formula; symmetry; functional; ΔE_mix vs. Pnma Sr₂Bi₂O₅ and Pnma Ba₂Bi₂O₅ [meV/atom]
monoclinic ordered Ba₀.₇₅Sr₁.₂₅Bi₂O₅; Pm, monoclinic; MACE-MPA-0 (machine-learned potential); 0.126